Computed values

compound  symmetry  system  method  electrons' deformation potential [eV]
Sr3Ga2P4  C2/c  temperature: 600, bands: hse06, carriers: electrons, doping: 19  strained cells' levels (r2SCAN, without spin-orbit coupling)  2.1
chalcopyrite AgGaSe$_{2}$  I$\bar{4}$2d  -  strained cells' levels (r2SCAN, without spin-orbit coupling)  5.7
InGa3Se4  P63mc  -  strained cells' levels (r2SCAN, without spin-orbit coupling)  5.2
tetragonal TlLaF$_{4}$  P4/mmm  -  strained cells' levels (r2SCAN, without spin-orbit coupling)  3.4
rhombohedral Zn$_{3}$In$_{2}$Te$_{6}$  R3  -  strained cells' levels (r2SCAN, without spin-orbit coupling)  2.4
orthorhombic ZnIn$_{2}$GeN$_{4}$  Pmn2$_{1}$  temperature: 600, bands: hse06, carriers: electrons, doping: 19  strained cells' levels (r2SCAN, without spin-orbit coupling)  4.5
CdGaPS  R3m  -  strained cells' levels (r2SCAN, without spin-orbit coupling)  7.1
tetragonal KAlTe$_{2}$  I4/mcm  -  strained cells' levels (r2SCAN, without spin-orbit coupling)  0.8
triclinic Ta$_{2}$S$_{9}$  P$\bar{1}$  -  strained cells' levels (r2SCAN, without spin-orbit coupling)  1.2
tetragonal ordered ZnTe$_{0.5}$Se$_{0.5}$  P$\bar{4}$m2  temperature: 300, bands: hse06, carriers: electrons, doping: 19  strained cells' levels (r2SCAN, without spin-orbit coupling)  5.1
tetragonal AgHg$_{2}$AlTe$_{4}$  I$\bar{4}$2m  -  strained cells' levels (r2SCAN, without spin-orbit coupling)  5.7
tetragonal ordered CdSe$_{0.5}$S$_{0.5}$  I$\bar{4}$2d  temperature: 300, bands: hse06, carriers: electrons, doping: 19  strained cells' levels (r2SCAN, without spin-orbit coupling)  4.1